Calculated properties

crystal; symmetry; case; method; remark; result
Cu(111) with an adlayer of O atoms; -; 0.9 nm² surface supercell; rev-vdW-DF2; "the surface itself rearranges; at best metastable in rev-vdW-DF2; lies above a mixture of thinner and denser layers in rev-vdW-DF2; may be far too high, as forms that rebuild the surface were set aside"; "Φ(θ = 11.1 nm⁻²) 6.61 eV; average Bader charge per adsorbate at a coverage of 11.1 nm⁻² -0.89 e"
TiSi2; Fddd; isolated 0.64 nm thick (001) slab, slab of 3 atomic planes, indexed with a shortest and c longest; r2SCAN meta-GGA; this method missed its lab check on elements' work functions; work function 3.78 eV
an adlayer of MoCp on Si-terminated hexagonal MoSi2(10-11); -; 1.07 nm² cell; rev-vdW-DF2; the surface itself rearranges; "Φ(θ = 4.7 nm⁻²) 3.97 eV; average Bader charge per adsorbate at a coverage of 4.7 nm⁻² 0.15 e"
Ir; Fm-3m; free-standing 1.16 nm thick (100) film, 6 atomic layers, with 6.7 F atoms/nm² adsorbed in an ordered layer on the top face; RPBE on rescaled r²SCAN geometries; this method missed its lab check on elements' work functions; mean work function φ (upper and lower surfaces) 5.78 eV
Ru(10-11) slab with a C6H6 adsorbate layer; -; 1.59 nm² surface supercell; rev-vdW-DF2; -; "Φ(θ = 0.6 nm⁻²) 4.59 eV; average Bader charge per adsorbate at a coverage of 0.6 nm⁻² -0.50 e; Φ(θ = 1.3 nm⁻²) 4.11 eV; average Bader charge per adsorbate at a coverage of 1.3 nm⁻² -0.56 e; Φ(θ = 1.9 nm⁻²) 3.83 eV; average Bader charge per adsorbate at a coverage of 1.9 nm⁻² -0.52 e"
Rh(211) with an adlayer of Cl atoms; -; 1.07 nm² surface supercell; rev-vdW-DF2; -; "Φ(θ = 7.5 nm⁻²) 5.64 eV; average Bader charge per adsorbate at a coverage of 7.5 nm⁻² -0.36 e; Φ(θ = 9.4 nm⁻²) 5.90 eV; average Bader charge per adsorbate at a coverage of 9.4 nm⁻² -0.34 e"
Al3Sc; Pm-3m; isolated 3.03 nm thick (110) slab, 21 atomic planes thick, aluminum outermost on each side; r2SCAN meta-GGA; this method missed its lab check on elements' work functions; work function 4.08 eV
H-covered Mo(110) at a coverage of 3.6 H atoms/nm², starting from the clean surface; -; surface unit cell of 0.84 nm²; r²SCAN+rVV10; this method missed its lab check on level shifts; "work function 4.65 eV; work-function difference, modified minus unmodified surface -0.01 eV"
NiSi; Pnma; free-standing 1.07 nm diameter [001] nanowire, 42 atoms per repeat, as Ni21Si21; r2SCAN meta-GGA; "this method missed its lab check on elements' work functions; partly reconstructed from the ideal cut"; work function 4.60 eV
coherently strained Re on Au(110); -; 1 ML thick; r²SCAN+rVV10; "includes a change of the substrate itself; a form with a torn or sheared substrate is lower"; "work function 4.80 eV; minimum first-layer–substrate Au distance 2.66 Å; first-layer Bader charge per atom 0.46 e; size of the outermost atomic layer's Hirshfeld spin moment, per atom 1.09 μ_B; E_d − E_F of the surface layer -0.96 eV"
adsorbed CH3O on the Si-terminated (112) surface of tetragonal WSi2; -; 1.24 nm² surface supercell; rev-vdW-DF2; the surface itself rearranges; "Φ(θ = 8.0 nm⁻²) 3.52 eV; average Bader charge per adsorbate at a coverage of 8.0 nm⁻² -0.82 e; Φ(θ = 9.6 nm⁻²) 3.22 eV; average Bader charge per adsorbate at a coverage of 9.6 nm⁻² -0.82 e"